PBEsol gives HfS₄Se₄Sn₃ (R-3m) (m/n superlattice, m = 2, n = 2) a formation energy of -0.60 eV per atom. optB88-vdW gives Mo₂SSe₂Te (R3m) (m/n superlattice, m = 1, n = 1) a formation energy of -0.59 eV per atom. PET-OMat-S (machine-learned potential) gives Al₂C₂Cr₂MoNb (P3m1) (m/n superlattice, m = 1, n = 1) a formation energy of -0.25 eV per atom. SevenNet-l3i5 (machine-learned potential) predicts that Mg6O4SeS (P-3m1) (2 + 2 superlattice) has a formation energy of -1.96 eV per atom. r2SCAN predicts that CdMgP₄Si₂ (I-4) has a formation energy of -0.41 eV per atom. PBE predicts that CoTa₂W (Fm-3m) has a formation energy of -0.07 eV per atom. PET-OMat-S (machine-learned potential) predicts that ordered Mg₀.₅Zn₀.₅Se (Pmc2₁) (m/n superlattice, m = 3, n = 3) has a formation energy of -0.98 eV per atom. PBE+D3 predicts that AgNaO (P4/mmm) (m/n superlattice, m = 2, n = 2) has a formation energy of -0.58 eV per atom.